## surface-bound CN on the (100) facet of iridium, cell cross-section 1.19 nm^2
rev-vdW-DF2 results
work function at a coverage of 10.1 per nm²: 8.22 eV
average Bader charge per adsorbate at a coverage of 10.1 nm⁻²: -0.40 e
work function at a coverage of 11.8 per nm²: 8.52 eV
average Bader charge per adsorbate at a coverage of 11.8 nm⁻²: -0.33 e
work function at a coverage of 13.4 per nm²: 9.20 eV
average Bader charge per adsorbate at a coverage of 13.4 nm⁻²: -0.24 e

## Al(CH3) overlayer on Al-terminated D023-ZrAl3(110), cell cross-section 1.47 nm^2
rev-vdW-DF2 results
remark: lies above a mixture of thinner and denser layers in rev-vdW-DF2
work function at a coverage of 2.7 per nm²: 4.25 eV
average Bader charge per adsorbate at a coverage of 2.7 nm⁻²: -0.02 e

## initially bare Co(0001), after adsorbing 6.3 H per nm², 0.63 nm² cell
RPBE//r2SCAN+rVV10 results
remark: r2SCAN+rVV10 missed its lab check on level shifts
work function: 4.81 eV
work function change upon surface modification: -0.02 eV

## initially bare NbN(100), after replacing 1.3 N per nm² by 3 F each, 0.78 nm^2 surface supercell
rev-vdW-DF2//r2SCAN+rVV10 results
work function: 5.31 eV
work function change upon surface modification: 1.75 eV

## atomic N overlayer on the Si-Ti co-terminated (0001) face of Ti5Si3, cell cross-section 1.44 nm^2
rev-vdW-DF2 results
remark: the surface itself rearranges
work function at a coverage of 8.3 per nm²: 5.35 eV
average Bader charge per adsorbate at a coverage of 8.3 nm⁻²: -1.73 e
work function at a coverage of 18.8 per nm²: 6.10 eV
average Bader charge per adsorbate at a coverage of 18.8 nm⁻²: -1.81 e

## CoSi2 [Fm-3m], freestanding 1.24-nm-thick (100)-oriented thin film, thickness 9 atomic layers, two Si-terminated surfaces, plus an ordered top-side O adlayer, areal density 7.1 at./nm²
RPBE on rescaled r2SCAN geometries results
remark: this method missed its lab check on elements' work functions
work function Φ averaged over both faces: 4.78 eV

## Au [Fm-3m], freestanding 1.19-nm-thick (111)-oriented thin film, slab of 5 atomic layers, ordered F adlayer (6.8 atoms/nm²) on the top surface
RPBE on rescaled r2SCAN geometries results
remark: this method missed its lab check on elements' work functions
work function Φ averaged over both faces: 6.04 eV

## IrAl [Pm-3m], freestanding [100]-oriented nanowire, 2.44 nm in diameter,, 104 atoms per unit cell, composition Al52Ir52
r2SCAN meta-GGA results
remark: this method missed its lab check on elements' work functions
work function: 4.30 eV

## C2H5C5H4 overlayer on Al–Ru-terminated RuAl(110), cell cross-section 1.77 nm^2
rev-vdW-DF2 results
work function at a coverage of 0.6 per nm²: 4.34 eV
average Bader charge per adsorbate at a coverage of 0.6 nm⁻²: -0.72 e
work function at a coverage of 1.1 per nm²: 3.99 eV
average Bader charge per adsorbate at a coverage of 1.1 nm⁻²: -0.79 e
work function at a coverage of 1.7 per nm²: 3.65 eV
average Bader charge per adsorbate at a coverage of 1.7 nm⁻²: -0.80 e

## Al/Cu-terminated θ-CuAl2(101) slab with adsorbed NO, cell cross-section 1.41 nm^2
rev-vdW-DF2 results
remark: the surface itself rearranges
work function at a coverage of 4.3 per nm²: 4.84 eV
average Bader charge per adsorbate at a coverage of 4.3 nm⁻²: -2.36 e
work function at a coverage of 5.7 per nm²: 4.82 eV
average Bader charge per adsorbate at a coverage of 5.7 nm⁻²: -2.35 e

## CH3C adsorbed on the η2-phase CuAl (001) surface, Al/Cu-terminated, in the b < c < a cell setting, cell cross-section 1.23 nm^2
rev-vdW-DF2 results
remark: the surface itself rearranges
work function at a coverage of 8.9 per nm²: 3.99 eV
average Bader charge per adsorbate at a coverage of 8.9 nm⁻²: -1.65 e

## Ag [Fm-3m], free-standing 0.71 nm thick (111) film, 3 atomic layers, with 6.9 F atoms/nm² adsorbed in an ordered layer on the top face
PBEsol on rescaled r2SCAN geometries results
remark: this method missed its lab check on elements' work functions
work function Φ averaged over both faces: 5.65 eV

## Al2Sc [Fd-3m], freestanding 0.5-nm-thick (100)-oriented thin film, 5-atomic-layer slab with two Al-terminated surfaces
RPBE on rescaled r2SCAN geometries results
remark: this method missed its lab check on elements' work functions
work function: 4.22 eV

## MoSi2 [I4/mmm], freestanding 1.13-nm-thick (110)-oriented thin film, slab of 5 atomic layers, ordered Cl adlayer (5.6 atoms/nm²) on the top surface
PBEsol on rescaled r2SCAN geometries results
remark: this method missed its lab check on elements' work functions
work function Φ averaged over both faces: 5.12 eV

## an adlayer of RhCp on Rh(100), 1.82 nm² cell
rev-vdW-DF2 results
work function at a coverage of 2.8 per nm²: 4.09 eV
average Bader charge per adsorbate at a coverage of 2.8 nm⁻²: 0.08 e
work function at a coverage of 3.3 per nm²: 3.86 eV
average Bader charge per adsorbate at a coverage of 3.3 nm⁻²: -0.04 e
work function at a coverage of 3.9 per nm²: 3.73 eV
average Bader charge per adsorbate at a coverage of 3.9 nm⁻²: -0.04 e

## Pt [Fm-3m], freestanding 0.68-nm-thick (111)-oriented thin film, slab of 3 atomic layers, ordered O adlayer (7.5 atoms/nm²) on the top surface
RPBE on rescaled PBEsol geometries results
remark: this method missed its lab check on elements' work functions
work function Φ averaged over both faces: 5.77 eV

## OsSi [Pm-3m], free-standing 3.95 nm thick (110) film, 19 atomic layers
RPBE on rescaled r2SCAN geometries results
remark: this method missed its lab check on elements' work functions
work function: 4.93 eV

## CH3CH(CH2)CH3 adlayer on Al-terminated Ni2Al3(10-11), cell cross-section 1.21 nm^2
rev-vdW-DF2 results
work function at a coverage of 3.3 per nm²: 3.87 eV
average Bader charge per adsorbate at a coverage of 3.3 nm⁻²: -0.76 e
work function at a coverage of 4.1 per nm²: 4.14 eV
average Bader charge per adsorbate at a coverage of 4.1 nm⁻²: -0.73 e
work function at a coverage of 5.0 per nm²: 4.07 eV
average Bader charge per adsorbate at a coverage of 5.0 nm⁻²: -0.72 e

## initially bare Ta(110), after adsorbing 9.8 Cl per nm², 0.92 nm² cell
rev-vdW-DF2//r2SCAN+rVV10 results
remark: r2SCAN+rVV10 missed its lab check on level shifts
work function: 4.15 eV
work function change upon surface modification: -0.79 eV

## Ti [P6_3/mmc], freestanding [0001]-oriented nanowire, 0.44 nm in diameter,, 4 atoms per unit cell
RPBE on rescaled r2SCAN geometries results
remark: this method missed its lab check on elements' work functions
work function: 3.42 eV

## Pt2Al3 [P-3m1], freestanding 3.11-nm-thick (0001)-oriented thin film, 30-atomic-layer slab, Al-terminated on both sides, unrelaxed spacing of 0.97 Å to the subsurface Pt layer
PBEsol on rescaled r2SCAN geometries results
remark: this method missed its lab check on elements' work functions
work function: 4.30 eV

## Ni2Si [Pnma], freestanding [010]-oriented nanowire, 0.81 nm in diameter,, 18 atoms per unit cell, composition Ni12Si6
RPBE on rescaled r2SCAN geometries results
remark: this method missed its lab check on elements' work functions; partly reconstructed from the ideal cut
work function: 4.42 eV